Calculated properties

[phonons alone in r²SCAN, at 300 K] YbPdSn2 (space group Cmcm): mean free path of conduction electrons at 300 K with the r2SCAN meta-GGA = 9.1 nm
[r²SCAN+rVV10 with independent particles and HSE06's gap] Sr2CuSbI2 (space group R3m): independent-particle electronic dielectric constant = 6.29, polarization anisotropy of the absorption onset = 0.92 eV, theoretical maximum solar cell efficiency for a film 500 nm thick = 11.0 %, absorption coefficient at 589 nm = 5.46 per μm
[DFT-r2SCAN] wurtzite cadmium(II) sulfide: m*_DOS,e = 0.16 mₑ, electron effective mass in the lightest direction = 0.16 mₑ, m*_e along the heaviest axis = 0.17 mₑ, energy separation to the next conduction band at the CBM = 1.59 eV, valence-band DOS effective mass = 1.97 mₑ, smallest principal effective mass of holes = 1.16 mₑ [lab value: electron mass 0.21 m_e (hexagonal), hole mass 0.8 m_e (wurtzite)]
[PBE-1/2] rhombohedral caesium germanium bromide: band gap E_g calculated with the PBE-1/2 method = 2.26 eV
[DFT-r2SCAN] ordered Mg0.125Hg0.25Cd0.375Zn0.25 (space group Amm2), wavelength: 450, thickness: 10: smallest eigenvalue of the plasma frequency tensor = 7.15 eV, intermediate principal plasma energy normalized to the largest = 0.93, R(450 nm) = 86 %, plasmonic quality factor −ε_1/ε_2 at 450 nm = 2.59, lightness in CIE L*a*b* colour space = 93, a* (CIE 1976 L*a*b*) = 1
[r²SCAN+rVV10] ordered HgTaSe0.5S1.5 (space group Pc): V/N = 22.1 Å³ per atom
[DFT-r2SCAN] Ga3AsS3 (space group Pmn21): density ρ = 4.00 g/cc, energy above the convex hull of competing phases = 20 meV/atom, cohesive energy per atom = 3.58 eV per atom
[r²SCAN+rVV10] CaTl2Bi2Se2 (space group R-3m): ΔE_f = -0.81 eV per atom
[DFT-PBEsol] PuCo6Ni6B6 (space group R-3m): direction-averaged CLTE (PBEsol, full QHA, T = 300 K) = 7.9 10⁻⁶/K, fraction of the positive contribution to thermal expansion canceled by modes with negative Grüneisen parameters at 300 K (PBEsol) = 0.0 %
[DFT-r2SCAN] YBe2Al2 (space group Imma): ΔE_f = -0.23 eV per atom
[DFT-PBEsol] Ta2WRu (space group Fm-3m): phonon contribution to the resistivity at T = 300 K along the best-conducting axis, including spin-orbit effects = 10.66 uOhm cm, electrical resistivity anisotropy ratio (max/min) including spin-orbit coupling = 1, Ziman resistivity ρ_e-ph at T = 77 K with spin-orbit coupling (SOC) = 1.46 uOhm cm, temperature coefficient of resistivity (TCR) due to electron-phonon scattering at 300 K, including spin-orbit interaction = 0.37 % per K, Drude electron collision time at 300 K with spin-orbit effects included = 37.0 fs, ħω_p (PBEsol+SOC) = 3.52 eV
[DD-r²SCANH with spin-orbit coupling] Ba3ZnO4 (space group R3m): theoretical bandgap = 4.36 eV